{"formula": "NiPd2Ga8", "sg": "C2/m", "xc": "DFT (r2SCAN)", "L* (CIELAB colour)": 86, "CIELAB a*": -1, "b* value": 3, "CIELAB chroma C*": 3}
{"formula": "Cu5Sn", "sg": "Cmmm", "xc": "DFT (r2SCAN)", "L* (CIELAB colour)": 82, "CIELAB a*": 9, "b* value": 7, "CIELAB chroma C*": 12}
{"formula": "Hf2CrCo3", "sg": "R-3m", "xc": "DFT (r2SCAN)", "L* (CIELAB colour)": 82, "CIELAB a*": 1, "b* value": 1, "CIELAB chroma C*": 2}
{"formula": "bismuth tetroxide", "sg": "I4_1/amd", "xc": "DFT (r2SCAN)", "L* (CIELAB colour)": 34, "CIELAB a*": -16, "b* value": -15, "CIELAB chroma C*": 22}
{"formula": "Ti6BBi2", "sg": "P-62m", "xc": "DFT (r2SCAN)", "L* (CIELAB colour)": 73, "CIELAB a*": 8, "b* value": -3, "CIELAB chroma C*": 9}
{"formula": "YZrAu2", "sg": "Amm2", "xc": "DFT (r2SCAN)", "L* (CIELAB colour)": 78, "CIELAB a*": -4, "b* value": 9, "CIELAB chroma C*": 10}
{"formula": "Rh4Pt2In2B", "sg": "I4/mmm", "xc": "DFT (r2SCAN)", "L* (CIELAB colour)": 84, "CIELAB a*": -4, "b* value": 4, "CIELAB chroma C*": 6}
{"formula": "Y3PtGa5", "sg": "P-62m", "xc": "DFT (r2SCAN)", "L* (CIELAB colour)": 79, "CIELAB a*": 2, "b* value": 0.00, "CIELAB chroma C*": 2}
{"formula": "SrRhGa2", "sg": "Pnma", "xc": "DFT (r2SCAN)", "L* (CIELAB colour)": 76, "CIELAB a*": 3, "b* value": 4, "CIELAB chroma C*": 5}
{"formula": "YMg2Si2", "sg": "I4/mmm", "xc": "DFT (r2SCAN)", "L* (CIELAB colour)": 76, "CIELAB a*": 0.00, "b* value": 1, "CIELAB chroma C*": 1}
{"formula": "Ti3BiH", "sg": "Pm-3m", "xc": "DFT (r2SCAN)", "L* (CIELAB colour)": 78, "CIELAB a*": -3, "b* value": 6, "CIELAB chroma C*": 7}
{"formula": "BaLaAl4", "sg": "F-43m", "xc": "DFT (r2SCAN)", "L* (CIELAB colour)": 81, "CIELAB a*": -1, "b* value": 0.00, "CIELAB chroma C*": 1}